Calculations on a surface Ru atom (bonded to 6 Al and 4 Ru, and to F of the adsorbate; level with the adsorbate-free surface's top heavy atom; one of 2 alike) beside reacted F2 (split into 2 × F (on Al and Ru)) on pristine RuAl(110) (surface coverage 1.00 nm⁻²) with PBEsol ΔSCF on r²SCAN+rVV10 geometries (remark: its lab check passed, but had no case like this; other products may be lower) yield a Ru 3d5/2 BE shift from the substrate signal of -0.11 eV.